Calculated properties

Trichloro(propyl)silane adsorbed on SiOCH model surface of methylated a-SiO2 (2.8 Si-CH3/nm², 1.4 OH/nm²) (1.45 nm² supercell) was studied in transition-state theory on r²SCAN+rVV10 (remark: not checked against measurements; one patch of a glass that a learned potential made; the slab may have a lower form), where its Arrhenius activation energy Ea,des for desorption of the intact molecule, T = 250 °C equals 0.53 eV, its log10 of the prefactor of molecular desorption in s⁻¹ at 250 °C equals 17.4, its base-10 logarithm of the rate constant for desorption of the intact molecule in s⁻¹ at 150 °C equals 11.1, its base-10 logarithm of the rate constant for desorption of the intact molecule in s⁻¹ at 250 °C equals 12.3 and its base-10 logarithm of the rate constant for desorption of the intact molecule in s⁻¹ at 350 °C equals 13.1.